Computed values

formula, space group, case, functional, remark, result
amorphous InGaZnO_x (In/Ga/Zn molar ratio 2/3/1), -, "O atom (neighbours Ga at 1.86 Å (which has 4 O), Ga at 2.06 Å (6 O), In at 2.20 Å (5 O), In at 2.23 Å (5 O)), pristine structure from quench run 4", HSE06 ΔSCF on r²SCAN geometries, not checked against measurements; a learned potential made the glass, oxygen 1s core-level binding energy minus its mean value in the film without defects 0.60 eV
non-crystalline HfO2 layer over a non-crystalline SiO2 underlayer, -, O atom (bonded to 2 Si at 1.59 to 1.64 Å with an angle of 124°; 2.7 Å from the defect's centre; 2.2 Å into the amorphous SiO2 from the interface) at an O vacancy with added 2 F (charge 0; 0.5 Å into the amorphous HfO2 from the interface) in a stack, HSE06 ΔSCF, atoms' shifts narrowly missed their lab check; one small model of the interface; includes a wider rearrangement of the stack; includes this model's interface dipole, ΔE_B(O 1s) referenced to the average line position inside the a-HfO2 layer without the defect 2.14 eV
"a-InGaZnO4 (low density, 4.75 g/cc)", -, "O atom (neighbours Ga at 1.82 Å (which has 4 O), Ga at 1.85 Å (4 O), In at 2.15 Å (5 O); 3.75 Å from the defect) at an O vacancy (charge +2; the missing O was bonded to 1 In, 1 Ga and 2 Zn; nearest metals Zn at 1.9 Å, Ga at 2.2 Å, In at 2.6 Å, Zn at 2.7 Å and Zn at 3.0 Å)", HSE06 ΔSCF on r²SCAN geometries, "not checked against measurements; a learned potential made the glass; includes a lasting rearrangement of the glass; without the cell's charged background, about 0.2 eV higher per unit of positive charge", oxygen 1s core-level binding energy minus its mean value in the film without defects 0.24 eV
amorphous gallium zinc oxide with an atomic Ga:Zn ratio of 5:1, -, "O atom (neighbours Ga at 1.83 Å (which has 5 O), Ga at 1.86 Å (4 O), Ga at 1.92 Å (4 O); 2.37 Å from the defect) at an O vacancy holding one H (charge -1; as H on metal; the missing O was bonded to 2 Ga and 1 Zn; nearest metals Ga at 1.4 Å, Ga at 1.8 Å, Zn at 2.8 Å, Ga at 3.2 Å and Ga at 3.3 Å)", LAK ΔSCF on r²SCAN geometries, "not checked against measurements; a learned potential made the glass; metals trap two of the electrons; without the cell's charged background, about 0.2 eV higher per unit of positive charge", oxygen 1s core-level binding energy minus its mean value in the film without defects -0.24 eV
orthorhombic Hf0.5Zr0.5O2 between W(001) electrodes with 6.0 more O per nm², -, "O atom (bonded to 1 Si at 1.70 Å, 2 Hf at 2.19 to 2.28 Å and 1 Zr at 2.33 Å; bonded to the added Si; 4.4 Å into the orthorhombic Hf0.5Zr0.5O2 from the electrode's outer plane that the polarization points towards) at Si on Zr's site (3.5 Å into the orthorhombic Hf0.5Zr0.5O2 from the electrode's outer plane that the polarization points towards) in a stack", LAK ΔSCF on r²SCAN geometries, "atoms' shifts narrowly missed their lab check; one small model of the interface; the stack has a lower, rebuilt form; atoms move off their sites; the shift's zero is unsure by a few tenths of an eV", O 1s core-level shift vs. the average line 3–5.5 Å from the metal in pristine orthorhombic Hf0.5Zr0.5O2 1.89 eV
amorphous gallium zinc oxide with an atomic Ga:Zn ratio of 1:2, -, "O atom (neighbours Ga at 1.93 Å (which has 4 O), Zn at 1.95 Å (4 O), Zn at 2.00 Å (4 O), Zn at 2.11 Å (5 O); 1.43 Å from the defect) at an O vacancy (charge +2; the missing O was bonded to 1 Ga and 3 Zn; nearest metals Ga at 1.8 Å, Zn at 2.2 Å, Zn at 2.3 Å, Zn at 2.3 Å and Zn at 3.1 Å)", HSE06 ΔSCF on r²SCAN geometries, "not checked against measurements; a learned potential made the glass; without the cell's charged background, about 0.2 eV higher per unit of positive charge", oxygen 1s core-level binding energy minus its mean value in the film without defects 0.63 eV
A-type lanthanum oxide, -, "complex of La-site Ge and an O vacancy defect, charge +3, on the O site with 6 La at 2.73 Å and the O site with 4 La at 2.37 to 2.45 Å, atom: O with 1 Ge at 1.78 Å and 3 La at 2.52 to 2.90 Å, 1.8 Å from the defect", HSE06 ΔSCF on r²SCAN geometries, such values missed their lab check, O 1s XPS chemical shift vs. the equivalent site in the defect-free crystal 1.54 eV; O 1s XPS chemical shift vs. the mean of all oxygen sites in the defect-free crystal 1.67 eV
β-gallium oxide, "C2/m, monoclinic", "complex of Ga-site Be and Ga-site Ge, charge 0, on the Ga site with 4 O at 1.84 to 1.87 Å, atom: O with 1 Be at 1.73 Å, 1 Ge at 1.76 Å and 1 Ga at 2.00 Å, 1.7 Å from the defect", HSE06 ΔSCF on r²SCAN geometries, such values missed their lab check, O 1s XPS chemical shift vs. the equivalent site in the defect-free crystal 0.26 eV; O 1s XPS chemical shift vs. the mean of all oxygen sites in the defect-free crystal 0.39 eV